Computed values

1. low-quartz SiO2(0001), initially bare with surface Si-O-Si linkages, after 1.4 O per square nanometer are each substituted with 2 Cl, 1.44 nm² supercell: HSE06//r²SCAN+rVV10 (remark: a rebuilt layer, which a real surface needn't reach) valence band edge of the top half of the slab, referenced to the vacuum level -9.30 eV, local LUMO energy in the slab's upper half (vacuum level as zero) -1.49 eV
2. β-Si3N4(10-10) (4.5 NH2 nm⁻², 4.5 NH nm⁻²) covered with 0.8 nm⁻² of adsorbed HCl, 1.32 nm² supercell: r²SCAN+rVV10 valence band edge of the top half of the slab, referenced to the vacuum level -5.02 eV, local LUMO energy in the slab's upper half (vacuum level as zero) -1.00 eV
3. hydroxylated α-Al2O3(1-102), with 4.1 terminal OH and 4.1 bridging OH per nm², after adsorbing 4.9 HF per nm², 1.22 nm² supercell: r²SCAN+rVV10 (remark: the starting surface has a lower form) valence band edge of the top half of the slab, referenced to the vacuum level -7.01 eV, local LUMO energy in the slab's upper half (vacuum level as zero) -1.09 eV
4. fluorinated anatase TiO2(001) (4.7 terminal F per nm²) with 3.1 HF per nm² adsorbed on it, 1.28 nm² supercell: r²SCAN+rVV10 (remark: a rebuilt layer, which a real surface needn't reach) valence band edge of the top half of the slab, referenced to the vacuum level -8.15 eV, local LUMO energy in the slab's upper half (vacuum level as zero) -5.43 eV